Computed values

Task: estimate the transition-state theory on r2SCAN+rVV10 result for a single Ru adatom on Cu(110) with both in-plane lattice constants reduced by 3% (remark: not checked against measurements; the adatom is metastable, as it's lower once it enters or rearranges the surface).
Answer: hopping rate per path in the easiest direction at 25 °C 140000 s⁻¹, hopping rate per path in the easiest direction at 100 °C 4e+06 s⁻¹, hopping rate per path in the easiest direction at 250 °C 1.9e+08 s⁻¹ and hopping rate per path in the easiest direction at 400 °C 1.6e+09 s⁻¹